Computed values

RPBE on r2SCAN geometries run on NbN (space group P-6m2), Ni migration by the vacancy mechanism, on Nb's site, paired with a vacancy of Nb (remark: not checked against measurements) finished: solute-vacancy binding energy (positive if they attract) = 0.48 eV
ωB97M-V/SMD//B3LYP-D4 with no outer waters run on aqueous conversion of [TaO(C6H5O7)(OH)2]²⁻ (distorted octahedral, singlet, ligand bound by 1 alcohol O and 2 carboxyl O, protonated at carboxyl O) to [Ta(C6H4O7)(OH)3(H2O)]²⁻ (pentagonal bipyramidal, singlet, ligand bound by 1 alcohol O and 2 carboxyl O), balanced by liquid water; ligand, in any protonation state: citrate (remark: not checked against measurements) finished: standard Gibbs energy change at 25 °C = 27.8 kJ/mol
r2SCAN+rVV10 run on a 3-atom Bi cluster on W(110), with half a layer of O in threefold hollows (2×1), lowest heaped or upright form finished: shortest Bi-Bi distance within the cluster = 3.06 Å, shortest distance to a surface O atom = 2.87 Å, net Bader charge on the cluster = 0.22 e, net Hirshfeld spin moment on the cluster = 0.8 μB, adhesion energy against the free cluster frozen in this shape (positive if bound) = 4.36 eV
r2SCAN+rVV10 run on GaN(10-10) surface with each top-layer Ga capped by one NH2 and each top-layer N by one H, band of the Ga-N stretch of NH2 bonded to Ga (4 modes per cell) at the reacting site before the step N-H* + HfCl4 → N-HfCl3* + HCl, computational cell 1.0 nm² in area (remark: not checked against measurements) finished: infrared intensity (per cell, field normal to the surface) = 68 km/mol